Computed values

Formula  Space group  Method  Remark  Heat of formation [eV per atom]
Cs2PdTe2  Immm  HSE06  doubtful: it includes the strain energy of another functional's geometry  -0.98